Simulation summary

| Formula | Symmetry | System | Functional | Remark | Result |
|---|---|---|---|---|---|
| AbbA BccB → AbbA CaaC sliding transition in GaSe-type In2SSe bilayers with S faces at the interface (Se-In-In-S below, S-In-In-Se above) | - | stacking written from the bottom layer up, anion sites capitalized | LDA | not checked against measurements | shear DW energy (FK model) 0.770 eV/nm; EDW (tensile wall, FK model) 1.292 eV/nm; width of a tensile domain wall in the Frenkel–Kontorova model 5.04 nm |
| hydroxylated α-Al2O3(0001), with 15.3 bridging OH per nm² | - | O atom (in a molecule with no bond to the surface; bonded to C; accepting 2 H bonds from O) of intact adsorbed tBuCOOH, coverage 0.73 per nm² | HSE06 ΔSCF on r²SCAN+rVV10 geometries | not checked against measurements | core-level O 1s binding-energy shift (relative to O bonded to C in gaseous tBuCOOH) -1.49 eV |
| clean Si(001)-2×1 | - | band of the skeletal bend at C bonded to four Si (mixed with the motion of the slab's own bonds; symmetric Si-C stretch of C bonded to four Si; one mode per cell) at the reacting site after the step Si2H6(g) → Si2H5* + H* (at the two atoms of one dimer (bare Si and bare C)), 2.4 nm² cell | rev-vdW-DF2 | the product may have lower forms | harmonic frequency ω 575 cm^-1 |
| formation of cyclo[CCH2CH2CHCHCHCH2CH]* and H* from cyclo[CH2CH2CHCHCH2CHCHCH]* on the Ir(100) facet | - | - | harmonic transition-state theory on optB88-vdW//rev-vdW-DF2 | the same calculation in rev-vdW-DF2 missed its lab check on barriers | log10 of the rate constant of the forward reaction in s⁻¹ at 200 °C 7.5; log10 of the rate constant of the forward reaction in s⁻¹ at 300 °C 8.5; log10 of the rate constant of the forward reaction in s⁻¹ at 400 °C 9.2; log10 of the reverse rate coefficient in s⁻¹ per surface site at 300 °C, for unit coverages of the reacting species 6.4 |
| amorphous SiO2 on amorphous InGaZnO4 (model 2) | - | In atom (bonded to 5 O at 1.99 to 2.39 Å; 4.2 Å from the defect's centre; 1.2 Å into the amorphous InGaZnO4 from the interface) at N on O's site with added H (charge +6; 0.2 Å into the amorphous InGaZnO4 from the interface) in a stack | PBEsol ΔSCF on HSE06 geometries | atoms' shifts narrowly missed their lab check; one small model of the interface; includes a wider rearrangement of the stack; an unsure alignment; a final state kept from drawing electrons into an empty level | In 3d XPS peak shift toward higher binding energy from the average position inside the amorphous InGaZnO4 before the defect is introduced 1.26 eV; initial-state (IS) core-level shift ΔEIS of In 3d, with the mean binding energy inside the defect-free amorphous InGaZnO4 taken as zero 1.19 eV; screening contribution to the In 3d binding-energy shift with respect to the average inside the a-InGaZnO4 without the defect 0.07 eV |
| amorphous HfO2 bearing 6.7 surface OH per nm² | - | recoil ejection of OH from the surface, whole OH group kicked along the outward surface normal, 2 O–Hf bonds to the surface, group's O atom 1.41 Å below the topmost atom, 1.19 nm² cell, 0 K | r2SCAN | a learned potential made the glass; on a coarse k-mesh that may miss the band edges | computed VBM–CBM gap of the slab before the recoil kick 4.29 eV |
| gaseous CuCp(PMe3) | - | name: (cyclopentadienyl)(trimethylphosphine)copper | G0W0@ωB97X-D3(BJ)//ωB97X-D3(BJ) | not checked against measurements | ionization energy of occupied level 13, counted from the highest, degenerate levels grouped 16.6 eV; ionization energy of occupied level 14, counted from the highest, degenerate levels grouped 17.0 eV; ionization energy of occupied level 15, counted from the highest, degenerate levels grouped 18.3 eV; ionization energy of occupied level 16, counted from the highest, degenerate levels grouped 21.4 eV; ionization energy of occupied level 17, counted from the highest, degenerate levels grouped 22.9 eV; ionization energy of occupied level 18, counted from the highest, degenerate levels grouped 24.8 eV |
| wurtzite-type Ga0.67Sc0.33N(0001) capacitor with Al-terminated RuAl(001) electrodes at zero bias | - | 8 cation planes thick, ordered alloy with zigzag chains of the rarer cation, CsCl-type RuAl strained to fit the film, abrupt single-domain model, at the interface that the polarization points toward | r²SCAN+rVV10 | not checked against measurements | Sc(film)–Ru(electrode) contacts per unit interface area 2.3 per nm²; d_min(Sc_film–Ru_electrode) 3.72 angstrom; mean contact distance between the film's scandium and the electrode's ruthenium atoms 3.75 angstrom |
| F ingress at the Si-terminated (021) face of ZrSi2 | - | axes c < a < b, the most weakly bound atom of an adsorbed layer of 9.8 F atoms/nm² (6 per cell), with the others left on the surface, from its most stable site up to 2.58 Å deep to that 2.58 to 5.16 Å deep | BEEF-vdW + harmonic transition-state theory on rescaled rev-vdW-DF2 geometries and vibrations | not checked against measurements; metastable, as a structure with a displaced host atom lies lower; the saddle leads to a state with another adatom moved | log₁₀[k(200 °C)/s⁻¹] 5.6; log₁₀[k(300 °C)/s⁻¹] 6.9; log₁₀[k(400 °C)/s⁻¹] 7.8 |
| cubic Y2O3 | Ia-3 | Fe on Y's site, charge -2, spin 3/2, on the Y site with 6 O at a mean 2.28 Å, about C1 symmetry, nucleus: Fe with 3 O at 1.96 to 2.14 Å, part of the defect and with the most spin | HSE06 | transition-metal guests' couplings missed their lab check; the orbital term is left out, and may be large | A_iso(⁵⁷Fe) -36.5 MHz; ⁵⁷Fe dipolar hyperfine parameter A_dip (A∥ = A_iso + 2A_dip) 6.57 MHz |
| wurtzite GaN | - | (Sn_Ga–Fe_Ga) defect complex, charge 0, spin 2, about Cs symmetry, nucleus: Ga with 4 N at 1.91 to 1.98 Å, 3.27 Å from the atom with the most spin, mean of 2 alike | PBEsol on HSE06 geometries | the isotropic part lacks core polarization | Fermi contact term for ⁶⁹Ga 8.07 MHz; axial hyperfine coupling constant b of ⁶⁹Ga (with A∥ = a + 2b) 0.75 MHz |
| gaseous SnH(vinyl) | - | name: hydrido(vinyl)tin | binary-encounter-Bethe (BEB) theory on G0W0 levels//ωB97X-D3(BJ) | not checked against measurements | total electron-impact ionization cross section at 70 eV 10.4 Å²; total electron-impact ionization cross section at 100 eV 9.68 Å²; total electron-impact ionization cross section at 200 eV 7.18 Å²; total electron-impact ionization cross section at 500 eV 4.01 Å²; total electron-impact ionization cross section at 1000 eV 2.38 Å² |
| pristine (010) facet of Pnma NiSi (smallest lattice constant b) | - | C atom (bonded to 3 H and N) of intact adsorbed MeNH2, θ = 0.89 nm⁻² | r²SCAN+rVV10 | the thin slab distorts; the surface is metastable, as it has a lower form | interatomic distance between bonded C and H atoms 1.09 angstrom; interatomic distance between bonded C and N atoms 1.48 angstrom; perpendicular height above the outermost heavy atom of the adsorbate-free substrate 2.9 angstrom |
| reaction AlH3(N(CH3)3)* → AlH2(N(CH3)3)* + H* on Al-terminated Al3Ti(110) precovered with 7.1 CH3 per nm² | - | lateral cell area: 1.4 nm² | harmonic transition-state theory on r²SCAN+rVV10//rev-vdW-DF2 | the same calculation in rev-vdW-DF2 missed its lab check on clean surfaces' barriers; an adsorbed state may be short-lived; the layer has a lower arrangement that the search missed; the layer rearranges into a higher form than its reference, and a lower one may exist; the search may have missed a lower arrangement of the layer; the layer is metastable; may be too fast, as any rise to the separated fragments isn't counted | log10 of the rate constant of the forward reaction in s⁻¹ at 200 °C 9.3; log10 of the rate constant of the forward reaction in s⁻¹ at 300 °C 9.9; log10 of the rate constant of the forward reaction in s⁻¹ at 400 °C 10.4 |
| (101)-oriented alpha-cristobalite SiO2 with 4.9 Q3 Si-OH surface sites per nm² | - | band of the O-H stretch of hydrogen-bonded OH bonded to Si (the higher in wavenumber of 2 such; one mode per cell) at the reacting site after the step O-Hf(C5H5)(NMe2)2* → O-HfH(C5H5)(NMe2)* + MeN=CH2 (earlier: HfCp(NMe2)3 binds at O-H and loses NMe2 as HNMe2), A_cell = 1.6 nm² | rev-vdW-DF2 | the product may have lower forms | mean bond length ⟨r⟩ of the stretching bonds 0.985 angstrom |
| O diffusion into the Si-terminated hexagonal MoSi2(10-11) surface | - | adsorbed oxygen at 5.6 atoms per nm² (4 per cell), only the most loosely bound atom leaving the adlayer, from its most favorable surface site to its most favorable site at most 2.15 Å below the surface | rev-vdW-DF2 | not checked against measurements; the saddle leads to a state with a displaced host atom | overall classical barrier height (ZPE excluded) 2.03 eV |
| bare anatase TiO2(101) | - | O atom (bonded to H and O; donating an H bond to O) of intact adsorbed H2O2, coverage 0.86 per nm² | PBEsol ΔSCF on r²SCAN+rVV10 geometries | not checked against measurements; less sure, as electrons probably drifted into a level that the hole pulls down | O 1s binding energy shift relative to the O atom bonded to H and O in gas-phase H2O2 -2.05 eV |
| ZrB2 | P6/mmm | silicon diffusion via vacancies, replacing zirconium, with a zirconium-site vacancy as its partner | optB86b-vdW on r²SCAN geometries | not checked against measurements; activation energies built on it missed their lab check | migration barrier within the (001) plane 4.45 eV; upper bound on the migration barrier for three-dimensional diffusion 8.35 eV; highest saddle-point energy for solute jumps, relative to the most stable solute–vacancy pair 4.45 eV |
| Si2N2O | Cmc2_1 | (V_Si–F_O) defect complex, charge -2, C1 symmetry, atom: the defect's F, with 1 Si as neighbours | PBEsol at r²SCAN's lattice | - | Einstein frequency along the stiffest axis (all other atoms fixed) 702 cm^-1 |
| zinc-blende GaP | F-43m | (V_P–Te_P) defect complex, charge +1, spin 1/2, about C1 symmetry, nucleus: Te with 4 Ga at 2.62 to 2.89 Å, part of the defect, 4.24 Å from the atom with the most spin | HSE06 | this charge is never the stable one; the isotropic part lacks core polarization; in a test radical the isotropic part was over 25% off the all-electron value | ¹²⁵Te isotropic hyperfine parameter a -139 MHz; anisotropic ¹²⁵Te hyperfine constant b (A∥ = a + 2b) -14.1 MHz |
| interstitial H in amorphous Sn-Zn oxide (Sn:Zn = 1:2) | - | 154-atom sample no. 4 | DD-PBE0 | a learned potential made the glass; not checked against measurements | E_CBM − ε(+1/-1) for the lowest-energy site at each q (hydride only at q = -1) -0.58 eV; depth of the thermodynamic transition level ε(+1/-1) below the CBM, using the most stable site for each charge -0.28 eV |
| RuSi | Pm-3m | bromine diffusing interstitially, Br replacing Si by kick-out, maximum-energy transition state for long-range migration in all three dimensions, coordination of Br: 3 Si + 6 Ru, host Si shifted off lattice sites | r2SCAN | - | energy quantum of the softest of the three localised bromine vibrations with the host held fixed 22 meV; energy quantum of the second-highest of the three localised bromine vibrations with the host held fixed 24 meV; highest vibrational mode energy ħω of Br (host atoms fixed) 30 meV |
| single Zr atom on freestanding 1H-phase WS2 monolayer with both S atoms removed from each of two neighbouring columns | - | - | RPBE on r²SCAN+rVV10 geometries | the same calculation in r2SCAN+rVV10 missed its lab check; a lower state that displaces an atom of the sheet isn't counted | adsorption energy at the most stable site, relative to the isolated atom (positive = bound) 5.67 eV; energy of the most strongly bound site measured from the adatom state on the pristine sheet -3.92 eV |
| initially bare InP(110), after adsorbing 5.4 Br per nm² | - | reaction Br(g) → Br(surface), 1.47 nm² cell | HSE06//r²SCAN+rVV10 | r2SCAN+rVV10 missed its lab check on metals; a rebuilt layer, which a real surface needn't reach | mean energy change of the reaction on going from zero to this coverage -2.62 eV |
| CCCC(C)O on the (001) face of Al/Cu-terminated η2-CuAl in the b < c < a setting | - | - | rev-vdW-DF2 | the surface itself rearranges | nearest-neighbour C_ads–Al_surf distance 1.97 angstrom; nearest-neighbour C_ads–Cu_surf distance 1.92 angstrom; nearest-neighbour O_ads–Al_surf distance 1.82 angstrom; largest C-C bond length inside the adsorbate 1.45 angstrom; C-O bond length of the adsorbed species 1.33 angstrom |
| gas-phase dissociative ionization e⁻ + Co(EtCp)F → Co(EtCp)⁺ + F + 2 e⁻ | - | - | B2GP-PLYP-D3(BJ)//ωB97X-D3(BJ) | not checked against measurements | 0 K thermochemical limit for the reaction 11.93 eV |
| m-ZrO2 | - | (Nb_Zr–Cl_O) defect complex, charge -1, spin 1/2, on the O site with 3 Zr at a mean 2.09 Å, about C1 symmetry, nucleus: Zr with 7 O at 2.11 to 2.31 Å, 3.02 Å from the atom with the most spin | PBEsol on HSE06 geometries | not checked against measurements | ⁹¹Zr nuclear quadrupole coupling constant (NQCC) -10.3 MHz |
| reaction in water in which the ClO⁻ anion oxidizes the Si–H bond of Si(OH)3-H | - | stepwise oxidative pathway, 1 M etchant, 3 added explicit waters | ωB97M-V/SMD//B3LYP-D4 | this method missed its lab check; only the oxidant's O transfer was searched, and its Cl transfer may be much faster | maximum Gibbs energy rise from the reactants or any minimum to a later transition state at 25 °C 72.5 kJ/mol; log10 of the reaction rate per bond in 1/s from the Eyring equation at 25 °C with 1 M etchant 0.1; base-10 logarithm of the second-order rate constant per bond in L/(mol·s) from the Eyring equation at 25 °C and infinite dilution 0.1 |
| zinc-blende GaAs | F-43m | O on As's site next to Si on Ga's site, charge -1, spin 1/2, about Cs symmetry, nucleus: As with 4 Ga at 2.43 to 2.55 Å, 2.55 Å from the atom with the most spin, mean of 2 alike | PBEsol on HSE06 geometries | this charge is never the stable one; not a gapped ground state in this method; the isotropic part lacks core polarization; in a test radical the isotropic part was over 25% off the all-electron value | A_iso(⁷⁵As) 73.8 MHz; ⁷⁵As anisotropic hyperfine constant b (A∥ = a + 2b) 5.35 MHz |
| rock-salt AlN co-doped with 8.33 at.% Sr and 8.33 at.% Ti (cation basis) | - | fully relaxed, single Al40Sr4Ti4N48 SQS | r²SCAN+rVV10 | - | average Bader charge per Al atom 2.52 e; average Bader charge per Ti atom 2.09 e; average Bader charge per Sr atom 1.37 e; average Bader charge per N atom -2.39 e |
| bixbyite In2O3 | - | (Zn_In–Mg_In) defect complex, charge -1, spin 1/2, on the In site with 6 O at a mean 2.18 Å and the In site with 6 O at a mean 2.19 Å, about C1 symmetry, nucleus: Mg with 6 O at 2.10 to 2.18 Å, part of the defect, 2.18 Å from the atom with the most spin | DD-PBE0 on HSE06 geometries | this charge is never the stable one | ²⁵Mg quadrupolar coupling constant CQ 5.75 MHz; spin-up minus spin-down electron count in the atom's Voronoi cell -0.005 electrons |
| orthorhombic (Pca2_1) ZrO2(001) ferroelectric capacitor with Re(0001) electrodes at zero bias | - | 8 cation layers, hexagonal close-packed Re strained into lattice match with the film, sharp-interface monodomain model, P relative to Fm-3m fluorite | RPBE on r²SCAN+rVV10 geometries | not checked against measurements; the electrode is strained by up to 6.0% | through-thickness electric field in the film (positive along P, negative against it) 4.8 MV/cm |